* tetragonal BaSc$_2$Sn$_2$O (P4/mmm, #123): r²SCAN mean atoms-in-molecules (AIM) basin volume for Ba 26.9 Å³, mean atoms-in-molecules (AIM) basin volume for Sc 11.9 Å³, mean atoms-in-molecules (AIM) basin volume for Sn 37.6 Å³, mean atoms-in-molecules (AIM) basin volume for O 15.9 Å³
* orthorhombic Sc$_8$Ga$_2$Al (Immm, #71): r²SCAN avg. Bader charge (Sc) 1.01 e, avg. Bader charge (Ga) -2.69 e, avg. Bader charge (Al) -2.67 e
* HfNiZn2 (Cmcm): r²SCAN reflectance dip wavelength 460 nm, reflectivity at the bottom of the spectral dip 42 %
* BaCaPb (Pnma): r2SCAN + spin-orbit coupling valence-band spin splitting 0.00 meV, linear-in-k valence-band spin-splitting parameter 0.00 eV Å, conduction-band spin splitting Δ$_c$ 0.00 meV, conduction-band spin-splitting coefficient α 0.00 eV Å